I4Te in I41/amd, tetragonal, under biaxial strain of +1.2% in the (001) plane by HSE06+D3 → (001) out-of-plane strain -0.936 %
Al4O12Ti3 in R-3, rhombohedral by HSE → volume 9.3 Å3/atom
double perovskite MoO6Sr2Ti in Fm-3m, cubic by r²SCAN → crystallographic density D_x 5.637 g/cm³, mean nearest-neighbour distance 2.132 Å, a-axis lattice constant 7.879 Å, average distance from the Mo site to its 6 nearest neighbors 1.972 Å
Al4Ir2Rh in R-3m, rhombohedral by GGA-PBEsol → volume 14.7 Å3/atom
InAsS2 in R-3m by RPA@r2SCAN → E_form -0.28 eV/atom
Li2SSe3Ta2 in P3m1, trigonal by HSE → computed bandgap energy 1.06 eV
CoMoTiW in Imm2, orthorhombic by GGA-PBEsol → ν_H 0.344, longitudinal sound velocity v_l (polycrystalline) 5.324 km s⁻¹, polycrystalline shear wave velocity 2.598 km s⁻¹, Debye temperature from elastic constants 358.2 K
CrPt12Zn3 in P4/mmm, tetragonal by r²SCAN → a-axis lattice constant 3.895 Å, cell length c 15.57 Å, crystallographic density D_x 18.20 g/cm³, mean nearest-neighbour distance 2.741 Å, minimum distance from Zn to its nearest neighbors 2.736 Å, maximum distance from Zn to its first-shell neighbors 2.784 Å
BaHMgP in P4/nmm, tetragonal by WC → computed minimum vertical band gap 1.579 eV
2H-Se2Ta, uniaxial strain ε = +1.2% along [1-100] by r²SCAN → electronic density of states near the Fermi level (within about 0.2 eV) 0.786 states/eV per atom
In4Ga3AlAs8 in P-4m2 by r²SCAN → volume 25.5 Å3/atom
RuCuZn2 in Pm-3m by r²SCAN → crystallographic density D_x 9.425 g/cm³, mean nearest-neighbour distance 2.545 Å, a-axis lattice constant 5.927 Å
AgSb2BiSe6, sheet by DFT-LDA (remark: doubtful) → conduction band minimum below the vacuum level 5.05 eV
Cs4MgCdGe2 in C2/m by GGA-PBEsol (remark: without LO-TO splitting) → highest optical phonon frequency at Γ 311 1/cm
O9Pb3RuTiZr in Amm2, orthorhombic by HSE → computed bandgap energy 0.00 eV
C20H12N4NiS8 in P-1, at 1 GPa by rVV10 → maximum distance from C to its first-shell neighbors 1.502 Å, volumetric change -5.614 %